First-principles data

## amorphous SiO2 with a surface OH concentration of 4.1 × 10¹⁴ cm⁻², etch step (*O)2SiF2 + HF(g) + NH3(g) → (*O)SiF3 + *OH + NH3(g) (HF breaking the Si-O back bond, with NH3 as the proton's relay; once the site has reacted with 1 HF), bonded neighbors of one Si in the initial state: F (1.57 Å), F (1.57 Å), O (1.61 Å), O (1.61 Å), lateral cell area 1.45 nm²
r2SCAN+rVV10 results
remark: one patch of a glass that a learned potential made; one site of one small amorphous model; the surface is metastable, as it has a lower form
zero-point correction to the activation barrier (from the adsorbed state): -0.02 eV
zero-point correction to the transition-state energy (relative to the separated reactants): 0.18 eV
zero-point correction to the reaction energy (from the separated reactants to the separated products): 0.10 eV

## monoclinic HfO2 in P21/c, Lu–Al defect pair (LuHf–AlHf), charge -1, spin 1/2, about C1 symmetry, nucleus: Hf with 7 O at 2.07 to 2.21 Å, 3.17 Å from the atom with the most spin
PBEsol on HSE06 geometries results
remark: this charge is never the stable one; the isotropic part lacks core polarization
isotropic ¹⁷⁷Hf hyperfine coupling a: -7.87 MHz
axial ¹⁷⁷Hf hyperfine coupling b (A∥ = a + 2b): -0.32 MHz